When the Σ93 (825)[11-2] symmetric tilt grain boundary in fcc Ir is calculated with DFT (r2SCAN) (remark: this method missed its lab check), the interfacial energy of the grain boundary is 1.845 J/m^2 and the excess volume per unit area is 0.36 angstrom. When the Σ35 (513)[11-2] symmetric tilt grain boundary in fcc Al is calculated with DFT-PBEsol (remark: the same calculation in r2SCAN missed its lab check), the specific grain boundary energy is 0.481 J/m^2. When the Σ9 (114)[1-10] symmetric tilt grain boundary in bcc W is calculated with DFT-PBEsol (remark: the same calculation in r2SCAN missed its lab check), the specific grain boundary energy is 2.543 J/m^2. We ran RPBE on the asymmetric 50.1° grain boundary (2 -3 0)/(-2 8 -7) (Σ39) in fcc Cu (remark: not checked against measurements; a lower structure may exist) and found that its interfacial energy of the grain boundary is 0.77 J/m^2. We ran DFT-PBEsol on the Σ59 (553)[1-10] symmetric tilt grain boundary in CsCl-type IrAl (remark: not checked against measurements) and found that its specific grain boundary energy is 1.402 J/m^2. When the asymmetric 61.9° grain boundary (1 -5 5)/(-7 -1 1) (Σ17) in CsCl-type RuAl is calculated with DFT-PBEsol (remark: not checked against measurements; a lower structure may exist), the interfacial energy of the grain boundary is 1.63 J/m^2. We ran RPBE on a Σ33 (441) symmetric [1-10] tilt grain boundary in fcc rhodium (remark: the same calculation in r2SCAN missed its lab check; a lower structure may exist; may depend on the cell's size) and found that its specific grain boundary energy is 1.246 J/m^2. We ran DFT (r2SCAN) on the Σ51 (551)[1-10] symmetric tilt grain boundary in fluorite CoSi2 (remark: not checked against measurements; may include another fault beside the boundary; a lower structure may exist; may depend on the cell's size) and found that its interfacial energy of the grain boundary is 0.989 J/m^2 and its excess volume per unit area is 0.02 angstrom. We ran DFT (r2SCAN) on the Σ25 (710)[001] symmetric tilt grain boundary in bcc Mo (remark: this method missed its lab check) and found that its interfacial energy of the grain boundary is 1.77 J/m^2 and its excess volume per unit area is 0.17 angstrom. We ran hybrid DFT (HSE06) on the Σ25 (430)[001] symmetric tilt grain boundary in diamond-cubic Ge (remark: not checked against measurements; may depend on the cell's size) and found that its specific grain boundary energy is 0.541 J/m^2. When a (11-25) twin boundary in MoP with the WC structure is calculated with DFT-PBEsol (remark: not checked against measurements), the specific grain boundary energy is 2.112 J/m^2. We ran RPBE on the Σ3 (112) twin boundary in B20 CoSi (remark: not checked against measurements) and found that its specific grain boundary energy is 1.031 J/m^2. When the asymmetric 45.0° grain boundary (4 -4 1)/(-1 -14 10) (Σ99) in L12 Al3Sc is calculated with DFT-PBEsol (remark: not checked against measurements), the interfacial energy of the grain boundary is 1.2 J/m^2. We ran RPBE on [1-210](40-45) STGB of hcp Ru (remark: the same calculation in r2SCAN missed its lab check) and found that its specific grain boundary energy is 1.615 J/m^2. When the fcc Ag Σ51(551)[1-10] STGB is calculated with DFT-PBEsol (remark: the same calculation in r2SCAN missed its lab check), the specific grain boundary energy is 0.543 J/m^2. We ran DFT-PBEsol on the asymmetric 48.9° grain boundary (1 -4 0)/(-10 -2 7) (Σ51) in bcc Ta (remark: not checked against measurements; a lower structure may exist; may depend on the cell's size) and found that its interfacial energy of the grain boundary is 1.5 J/m^2.